DFT results

Q: What does optB88-vdW//r2SCAN+rVV10 give for the reaction [C2H3O2]* + HfCpCl3 → Cl* + [C2H3O2]Hf(C5H5)Cl2 (HfCpCl3 = trichloro(cyclopentadienyl)hafnium) at a full inhibitor layer of acetic acid (bound by AcOH + NH2* → C2H3O2* + NH3; 4.3 per nm²), less one molecule per cell, on a-Si3N4 with 4.3 NH2/nm² and 4.3 NH/nm² (1.16 nm² cell) (remark: not checked against measurements; its edge-sharing tetrahedra may be unusually reactive; one patch of a glass that a learned potential made; the slab has a lower form)?
A: The ΔE‡ relative to the separated reactants is 0.49 eV, the Ea from the adsorbed state is 1.98 eV, the energy of the adsorbed products relative to the separated reactants is -0.91 eV and the ΔE_rxn (separated reactants → separated products) is 0.15 eV.

Task: estimate the ωB97M-V//r2SCAN+rVV10 result for the reaction O-H* + Ru(EtCp)2 → O-Ru(EtCp)* + EtCpH (Ru(EtCp)2 = bis(ethylcyclopentadienyl)ruthenium) at a full inhibitor layer of (dimethylamino)trimethylsilane (bound by SiMe3(NMe2) + H* → SiC3H9* + C2H7N; 3.9 per nm²), less one molecule per cell, on amorphous Ta2O5 surface with an OH density of 4.7 nm⁻² (1.27 nm² cell) (remark: not checked against measurements; one patch of a glass that a learned potential made; the slab has a lower form).
Answer: ΔE‡ relative to the separated reactants 1.90 eV, inhibitor-induced shift in transition-state energy (inhibited minus uninhibited surface, each at its best site) 1.65 eV, energy of the adsorbed products relative to the separated reactants 1.23 eV and ΔE_rxn (separated reactants → separated products) 2.06 eV

Task: estimate the rev-vdW-DF2//r2SCAN+rVV10 result for the reaction [C2F3O2]* + HfCp(NMe2)3 → NMe2* + [C2F3O2]Hf(C5H5)(NMe2)2* (HfCp(NMe2)3 = (cyclopentadienyl)tris(dimethylamido)hafnium) at a full inhibitor layer of CF3COOH (bound by CF3COOH → C2O2F3* + ½ H2; 6.1 per nm²) on Cu(111) (clean surface) (1.48 nm² cell) (remark: not checked against measurements; a surface atom is drawn up, over an unknown barrier; an unconfirmed saddle; its electronic state is in doubt).
Answer: ΔE‡ relative to the separated reactants 1.18 eV

Task: estimate the r2SCAN on r2SCAN+rVV10 geometries result for the reaction Si-C + HF → Si-F + H-C of one molecule with one Si-C bond in CH2-bridged OSG (SiCOH) with CH2 at 25% of the bridging sites (modeled as Si32C16O48H32) (mean over 3 typical bonds) (remark: barely checked against measurements; the glass is a bond-switching model; probably about 0.2 eV too low, to judge by coupled cluster on molecules).
Answer: saddle-point energy (isolated molecule + pristine glass taken as zero) 1.64 eV and energy barrier relative to the most stable pre-reaction complex at the bond 2.05 eV

Task: estimate the optB88-vdW//r2SCAN+rVV10 result for the reaction MoCl5 → MoCl4* + Cl* at a full inhibitor layer of ethanethiol (bound by EtSH → C2H5S* + ½ H2; 5.9 per nm²) on Mo(110) (clean surface) (1.54 nm² cell) (remark: not checked against measurements; the inhibitors move aside, over an unknown barrier; the top may be a constrained point on the way into the layer).
Answer: ΔE‡ relative to the separated reactants -0.76 eV

Task: estimate the r2SCAN+rVV10 result for the reaction Mo(NtBu)2(NMe2)2 → Mo(NtBu)2(NMe2)* + NMe2* (Mo(NtBu)2(NMe2)2 = bis(tert-butylimido)bis(dimethylamido)molybdenum) at a full inhibitor layer of butylphosphonic acid (bound by BuPO3H2 → PC4H10O3* + ½ H2; 5.6 per nm²) on bare TiN(100) (1.78 nm² cell) (remark: not checked against measurements; a surface atom is drawn up, over an unknown barrier; from a constrained structure, not a true saddle; its electronic state is in doubt; the inhibitors move aside, over an unknown barrier).
Answer: ΔE‡ relative to the separated reactants 8.48 eV, Ea from the adsorbed state 9.08 eV and inhibitor-induced shift in transition-state energy (inhibited minus uninhibited surface, each at its best site) 11.51 eV

Q: What does HSE06-D3(BJ)//r2SCAN+rVV10 give for the reaction MoOF4 → MoOF3* + F* on amorphous HfO2 surface with an OH density of 6.7 nm⁻² (1.19 nm² cell) (remark: r2SCAN+rVV10 missed its lab check on barriers; a higher saddle may lie on the way; one patch of a glass that a learned potential made; other bonds change too)?
A: The ΔE‡ relative to the separated reactants is -1.56 eV.

Task: estimate the r2SCAN on r2SCAN+rVV10 geometries result for the reaction Si-Si + H2 → Si-H + H-Si of one molecule with one Si-Si bond in hydrogenated amorphous silicon carbide (SiC:H) with 42% H (modelled as Si40C44H60) (at one 2.4 Å bond picked as typical, with the attacked Si bonded to 3 C and 1 Si, and the leaving Si to 1 H, 1 C and 2 Si at angles of 106°, 107° and 115° to the bond) (remark: barely checked against measurements; the glass is a bond-switching model; other bonds change too; probably about 0.2 eV too low, to judge by coupled cluster on molecules; the highest of 2 saddles; a higher saddle may lie on the way).
Answer: saddle-point energy (isolated molecule + pristine glass taken as zero) 2.53 eV and energy barrier relative to the most stable pre-reaction complex at the bond 2.53 eV

Q: What does rev-vdW-DF2//r2SCAN+rVV10 give for the reaction [C6H6N]* + Hf(NMe2)4 → NMe2* + [C6H6N]Hf(NMe2)3 (Hf(NMe2)4 = tetrakis(dimethylamido)hafnium) at a full inhibitor layer of aniline (bound by aniline + OH* → C6H6N* + H2O; 3.6 per nm²), less one molecule per cell, on wurtzite CoO(0001) with 5.7 bridging OH per nm² (a model of cobalt's native oxide) (1.40 nm² cell) (remark: not checked against measurements; a higher saddle may lie on the way; from a constrained structure, not a true saddle; the products lie above the transition state; the top may be a constrained point on the way into the layer; this method nearly closes the oxide's gap)?
A: The ΔE‡ relative to the separated reactants is -0.30 eV.

Q: What does r2SCAN+rVV10 give for the reaction Ru(dmbd)(CO)3 → Ru(dmbd)(CO)2* + CO (Ru(dmbd)(CO)3 = tricarbonyl(2,3-dimethylbutadiene)ruthenium) on amorphous MoO3 with 4.1 × 10¹⁴ OH/cm² (model of Mo native oxide) (1.46 nm² cell) (remark: this method missed its lab check on barriers; an approximate top, which may be no true saddle; its electronic state is in doubt; one patch of a glass that a learned potential made)?
A: The ΔE‡ relative to the separated reactants is 0.02 eV.

Task: estimate the r2SCAN+rVV10 result for the reaction Hf(NMe2)4 → C8H23HfN4* + H* (by C-H scission; Hf(NMe2)4 = tetrakis(dimethylamido)hafnium) at a full inhibitor layer of trimethoxy(propyl)silane (bound by Si(nPr)(OMe)3 → SiC6H15O3* + ½ H2; 1.8 per nm²) on Pt(111) (clean surface) (1.67 nm² cell) (remark: not checked against measurements).
Answer: ΔE‡ relative to the separated reactants -0.26 eV, Ea from the adsorbed state 0.70 eV, inhibitor-induced shift in transition-state energy (inhibited minus uninhibited surface, each at its best site) 3.26 eV and energy of the adsorbed products relative to the separated reactants -1.25 eV

Task: estimate the r2SCAN+rVV10 result for the reaction Ru(PhEt)(Et-chd) → Ru(PhEt)* + Et-chd* (Ru(PhEt)(Et-chd) = (1-ethyl-1,4-cyclohexadiene)(ethylbenzene)ruthenium) at a full inhibitor layer of pyridine (bound by pyridine → pyridine*; 2.5 per nm²), less one molecule per cell, on Ru(0001) (clean surface) (1.57 nm² cell) (remark: not checked against measurements; the top may be a constrained point on the way into the layer).
Answer: ΔE‡ relative to the separated reactants -1.04 eV and inhibitor-induced shift in transition-state energy (inhibited minus uninhibited surface, each at its best site) 1.07 eV

Q: What does rev-vdW-DF2//r2SCAN+rVV10 give for the reaction Ru(PhEt)(Et-chd) → Ru(PhEt)* + Et-chd (Ru(PhEt)(Et-chd) = (1-ethyl-1,4-cyclohexadiene)(ethylbenzene)ruthenium) on amorphous WO3 slab with a surface OH density of 4.1 per nm², modeling the native oxide on tungsten (1.46 nm² cell) (remark: r2SCAN+rVV10 missed its lab check on barriers; a lower path may exist; from a constrained structure, not a true saddle; may be too low, as electrons probably enter the slab's coarsely sampled conduction band; one patch of a glass that a learned potential made)?
A: The ΔE‡ relative to the separated reactants is 0.06 eV.

Q: What does r2SCAN+rVV10 give for the reaction HfCl4 → HfCl3* + Cl* at a full inhibitor layer of acetylacetone (enol) (bound by Hacac + OH* → C5H7O2* + H2O; 2.8 per nm²) on Cu2O(100) with 5.6 bridging OH per 100 Å² (model for the native oxide on copper) (1.43 nm² cell) (remark: not checked against measurements; from a constrained structure, not a true saddle; the top may be a constrained point on the way into the layer)?
A: The ΔE‡ relative to the separated reactants is -0.01 eV and the inhibitor-induced shift in transition-state energy (inhibited minus uninhibited surface, each at its best site) is 1.22 eV.

Q: What does r2SCAN+rVV10 give for the reaction Nb-O + H2O → Nb-OH + H-O of one molecule with one Nb-O bond in Nb2O5 in non-crystalline form (at one 2 Å bond picked as typical, with the attacked Nb bonded to 6 O, and the leaving O to 2 Nb at an angle of 163° to the bond) (remark: barely checked against measurements; a learned potential made the glass; other bonds change too; probably about 0.2 eV too low, to judge by coupled cluster on molecules; the search is unsure in glasses with a metal; the attacked bond doesn't fully break)?
A: The saddle-point energy (isolated molecule + pristine glass taken as zero) is 0.46 eV.

Task: estimate the r2SCAN+rVV10 result for the reaction Si-N + H2O → Si-OH + H-N of one molecule with one Si-N bond in Si2N2O in non-crystalline form (at one 1.88 Å bond picked for a low transition state, with the attacked Si bonded to 4 N, and the leaving N to 3 Si at angles of 89° and 156° to the bond) (remark: barely checked against measurements; a learned potential made the glass; other bonds change too; probably about 0.2 eV too low, to judge by coupled cluster on molecules).
Answer: saddle-point energy (isolated molecule + pristine glass taken as zero) 0.03 eV and energy barrier relative to the most stable pre-reaction complex at the bond 0.11 eV

Task: estimate the HSE06-D3(BJ)//r2SCAN+rVV10 result for the reaction Mo(CO)6 → Mo(CO)5* + CO at a full inhibitor layer of isopropanol (bound by iPrOH + OH* → C3H7O* + H2O; 3.6 per nm²), less one molecule per cell, on amorphous Al2O3 surface with an OH density of 7.2 nm⁻² (1.11 nm² cell) (remark: not checked against measurements; one patch of a glass that a learned potential made; the slab has a lower form).
Answer: ΔE‡ relative to the separated reactants 0.92 eV, Ea from the adsorbed state 1.61 eV, energy of the adsorbed products relative to the separated reactants 0.49 eV and ΔE_rxn (separated reactants → separated products) 0.57 eV

Task: estimate the r2SCAN+rVV10 result for the reaction Hf(NMe2)4 → C8H23HfN4* + H* (by C-H scission; Hf(NMe2)4 = tetrakis(dimethylamido)hafnium) at a full inhibitor layer of methoxytrimethylsilane (bound by SiMe3(OMe) → SiC4H11O* + ½ H2; 2.7 per nm²), less one molecule per cell, on W(110) (clean surface) (1.48 nm² cell) (remark: not checked against measurements).
Answer: ΔE‡ relative to the separated reactants -0.53 eV, Ea from the adsorbed state 0.58 eV, inhibitor-induced shift in transition-state energy (inhibited minus uninhibited surface, each at its best site) 3.09 eV and energy of the adsorbed products relative to the separated reactants -1.96 eV

Q: What does r2SCAN on r2SCAN+rVV10 geometries give for the reaction Si-O + HBr → Si-Br + H-O of one molecule with one Si-O bond in organosilicate glass (SiCOH) with CH3/Si = 1 (Si22C22O33H66 model) (at one 1.64 Å bond picked for a low transition state, with the attacked Si bonded to O at 1.62, O at 1.64, O at 1.65 and C at 1.84 Å, and the leaving O to 2 Si at an angle of 127° to the bond) (remark: barely checked against measurements; the glass is a bond-switching model; probably about 0.2 eV too low, to judge by coupled cluster on molecules)?
A: The saddle-point energy (isolated molecule + pristine glass taken as zero) is 1.04 eV and the energy barrier relative to the most stable pre-reaction complex at the bond is 1.27 eV.

Task: estimate the HSE06-D3(BJ)//r2SCAN+rVV10 result for the reaction H2O(g) → OH* + H* (dissociative adsorption) at neighbouring atoms of two dimers in one row (bare Ge and bare Ge) on 2×1 reconstruction of the clean Si(001) surface (2.36 nm² cell) (remark: r2SCAN+rVV10 missed its lab check on barriers; a state with two lone dangling bonds may have a lower, spin-polarized form).
Answer: ΔETS with reactants at infinite separation as reference 0.34 eV and energy barrier of the reverse step 1.32 eV

Task: estimate the r2SCAN on r2SCAN+rVV10 geometries result for the reaction Ge-O + HF → Ge-F + H-O of one molecule with one Ge-O bond in amorphous GeO2 (at one 1.76 Å bond picked as typical, with the attacked Ge bonded to O at 1.75, O at 1.76, O at 1.77 and O at 1.77 Å, and the leaving O to 2 Ge at an angle of 126° to the bond) (remark: barely checked against measurements; a learned potential made the glass; probably about 0.2 eV too low, to judge by coupled cluster on molecules; the attacked bond doesn't fully break).
Answer: saddle-point energy (isolated molecule + pristine glass taken as zero) 0.56 eV and energy barrier relative to the most stable pre-reaction complex at the bond 1.02 eV

Q: What does optB88-vdW//r2SCAN+rVV10 give for the reaction O-H* + Ru(tmm)(CO)3 → O-Ru(CO)3(tmm·H)* (Ru(tmm)(CO)3 = tricarbonyl(trimethylenemethane)ruthenium) at a full inhibitor layer of (dimethylamino)trimethylsilane (bound by SiMe3(NMe2) + H* → SiC3H9* + C2H7N; 0.7 per nm²) on SiOCH, modeled as methylated amorphous SiO2 with 2.8 Si-CH3 and 1.4 OH per nm² (1.45 nm² cell) (remark: not checked against measurements; one patch of a glass that a learned potential made; the slab may have a lower form)?
A: The ΔE‡ relative to the separated reactants is 1.01 eV, the Ea from the adsorbed state is 1.75 eV, the inhibitor-induced shift in transition-state energy (inhibited minus uninhibited surface, each at its best site) is 0.79 eV and the energy of the adsorbed products relative to the separated reactants is 0.11 eV.

Q: What does optB88-vdW//r2SCAN+rVV10 give for the reaction [C5H7O2]* + HfCl4 → Cl* + [C5H7O2]HfCl3* at a full inhibitor layer of acetylacetone (enol) (bound by Hacac → C5H7O2* + ½ H2; 2.7 per nm²), less one molecule per cell, on Co(0001) (clean surface) (1.47 nm² cell) (remark: not checked against measurements; a higher saddle may lie on the way; from a constrained structure, not a true saddle)?
A: The ΔE‡ relative to the separated reactants is -2.21 eV and the Ea from the adsorbed state is -0.18 eV.